Nb3Te4 [P63/m], Pb substituting for Nb, 1 in 12
functional: r2SCAN
cell parameter along the c axis: 3.770 Å
average nearest-neighbor distance at the 8-coordinate dopant site: 3.185 Å
relative change in volume per atom: 5.848 %

YIr₄B₄ [P4₂/n, No. 86], substitutional oxygen impurity at the boron site, on 1 of 16 sublattice sites
functional: r2SCAN
cell parameter along the c axis: 3.974 Å
avg. dopant–NN distance: 2.065 Å
relative change in volume per atom: -0.089 %

MnFe2ZnN [P4/mmm], Cd substituting for Fe, 1 in 12
functional: PBEsol
cell parameter along the c axis: 3.688 Å
average nearest-neighbor distance at the 2-coordinate dopant site: 2.105 Å
relative change in volume per atom: 3.619 %

PNF₂ [Cmc2₁, No. 36], substitutional antimony impurity at the phosphorus site, on 1 of 8 sublattice sites
functional: HSE06+D3
cell parameter along the c axis: 5.049 Å
average nearest-neighbor distance at the 4-coordinate dopant site: 1.878 Å
relative change in volume per atom: 5.175 %

Ba₅InAl₅ [P6̄m2, No. 187], substitutional tin impurity at the aluminum site (4-fold site), on 1 of 15 sublattice sites
functional: r2SCAN
remark: doubtful
cell parameter along the c axis: 11.35 Å

trigonal elemental selenium, silver at a substitutional site, doped with 11.1% silver
functional: r²SCAN+D3(BJ)
cell parameter along the c axis: 5.005 Å
average nearest-neighbor distance at the 2-coordinate dopant site: 2.620 Å
relative change in volume per atom: -8.561 %

Pd9NiSn2 [P4/mmm], Cd substituting for Pd (site 2 of 4), 5.56% Cd
functional: PBEsol
cell parameter along the c axis: 11.89 Å
average nearest-neighbor distance at the 12-coordinate dopant site: 2.848 Å

HfZrTi2N4 [R-3m], O substituting for N (next to 3 Hf and 3 Ti), 25% O
functional: r2SCAN
remark: doubtful
cell parameter along the c axis: 30.52 Å

CuInSi₂O₆ [R3, No. 146], substitutional antimony impurity at the silicon site (site 1 of 2), on 1 of 8 sublattice sites
functional: r2SCAN
remark: doubtful: two programs disagree under PBEsol
cell parameter along the c axis: 14.86 Å
average nearest-neighbor distance at the 6-coordinate dopant site: 2.030 Å

Zn₂AlTe₄ [P4̄2m, No. 111], substitutional nickel impurity at the zinc site, on 1 of 8 sublattice sites
functional: r2SCAN
cell parameter along the c axis: 5.731 Å
average nearest-neighbor distance at the 4-coordinate dopant site: 2.456 Å
relative change in volume per atom: -0.865 %

Mo₃FeAl₂C₂ [Cm, No. 8]
functional: r2SCAN
remark: doubtful: a missing or small moment may come from starting with too little spin, or none
cell parameter along the c axis: 13.05 Å
mass per unit volume: 6.972 g/cm3
⟨dNN⟩: 2.208 Å
avg. distance from Fe to its 3 NNs: 1.865 Å

In₃Ga₅Se₄S₄ [P3m1, No. 156], substitutional tellurium impurity at the selenium site (site 2 of 4), on 1 of 12 sublattice sites
functional: r²SCAN+D3(BJ)
remark: doubtful
cell parameter along the c axis: 32.55 Å

Fe₂PtPdSi₂ [P4mm, No. 99], substitutional zinc impurity at the iron site, on 1 of 8 sublattice sites
functional: r2SCAN
cell parameter along the c axis: 6.288 Å
average nearest-neighbor distance at the 8-coordinate dopant site: 2.521 Å
relative change in volume per atom: 0.891 %

Li₄IrO₅ [I4/m, No. 87], substitutional fluorine impurity at the oxygen site (next to 1 Ir and 5 Li), doped with 20% fluorine
functional: r2SCAN
cell parameter along the c axis: 3.867 Å
average nearest-neighbor distance at the 6-coordinate dopant site: 2.142 Å
relative change in volume per atom: 3.616 %

scheelite-type zirconium orthogermanate, substitutional silicon impurity at the oxygen site, doped with 6.25% silicon
functional: HSE06
cell parameter along the c axis: 10.79 Å
avg. dopant–NN distance: 1.715 Å
relative change in volume per atom: 11.78 %

CdI2-type nickel(IV) oxide, substitutional copper impurity at the nickel site, on 1 of 9 sublattice sites
functional: r²SCAN+D3(BJ)
remark: doubtful
cell parameter along the c axis: 4.338 Å

HoCd₂ [P6/mmm, No. 191]
functional: PBEsol
remark: doubtful
cell parameter along the c axis: 3.396 Å

molybdic oxide-II, substitutional selenium impurity at the molybdenum site, doped with 12.5% selenium
functional: r²SCAN+rVV10
remark: doubtful
cell parameter along the c axis: 7.213 Å

Na₂YbCdSb₂ [Pmc2₁, No. 26], substitutional indium impurity at the cadmium site, on 1 of 4 sublattice sites
functional: PBEsol
remark: doubtful
cell parameter along the c axis: 7.541 Å

YbCu₂ [P6₃/mmc, No. 194]
functional: r2SCAN
cell parameter along the c axis: 8.415 Å

HfVS₄ [P3̄m1, No. 164], substitutional indium impurity at the vanadium site, on 1 of 6 sublattice sites
functional: r²SCAN+D3(BJ)
remark: doubtful
cell parameter along the c axis: 22.74 Å

Ag₂MoTe₄ [P4̄2m, No. 111]
functional: r²SCAN+rVV10
remark: doubtful: two programs disagree under rev-vdW-DF2
cell parameter along the c axis: 5.990 Å
mass per unit volume: 6.138 g/cm3

scheelite-type zirconium(IV) silicate, substitutional selenium impurity at the silicon site, on 1 of 4 sublattice sites
functional: HSE06
cell parameter along the c axis: 10.48 Å
average nearest-neighbor distance at the 4-coordinate dopant site: 1.838 Å
relative change in volume per atom: 3.568 %

Pb2Ta15O32 [R-3]
functional: r2SCAN
remark: doubtful: two programs disagree under PBEsol
cell parameter along the c axis: 35.57 Å

BaZnAlSi₂ [I4̄m2, No. 119], substitutional cobalt impurity at the silicon site, doped with 25% cobalt
functional: r2SCAN
remark: doubtful
cell parameter along the c axis: 10.56 Å

Sr₂Pt₄Ga₃Si [C222, No. 21], substitutional germanium impurity at the gallium site (4-fold site), on 1 of 9 sublattice sites
functional: r2SCAN
cell parameter along the c axis: 9.999 Å
average nearest-neighbor distance at the 4-coordinate dopant site: 2.489 Å
relative change in volume per atom: 0.034 %

Mg₂ZnWO₆ [R3, No. 146], substitutional antimony impurity at the magnesium site (site 2 of 2), on 1 of 8 sublattice sites
functional: r2SCAN
remark: doubtful
cell parameter along the c axis: 14.01 Å
average nearest-neighbor distance at the 6-coordinate dopant site: 2.259 Å

PdSn5 [Fmmm]
functional: r2SCAN
cell parameter along the c axis: 13.77 Å

zinc carbodiimide [C2, No. 5], substitutional gallium impurity at the carbon site, on 1 of 8 sublattice sites
functional: HSE06
cell parameter along the c axis: 5.535 Å
average nearest-neighbor distance at the 2-coordinate dopant site: 1.756 Å
relative change in volume per atom: 0.964 %

Pt₄S₃Te₅ [P3m1, No. 156], substitutional iodine impurity at the tellurium site (site 2 of 5), on 1 of 20 sublattice sites
functional: r²SCAN+D3(BJ)
remark: doubtful
cell parameter along the c axis: 21.05 Å

Pb₂SnSTe₂ [P3m1, No. 156], substitutional bromine impurity at the tellurium site (next to 6 Pb), on 1 of 8 sublattice sites
functional: r2SCAN
remark: doubtful: the cells may differ in a second way, such as a distortion that only some of them made, so their differences needn't come from the stated change
cell parameter along the c axis: 10.84 Å
relative change in volume per atom: 0.212 %

CsYbI3 [Pnma]
functional: HSE06
cell parameter along the c axis: 8.610 Å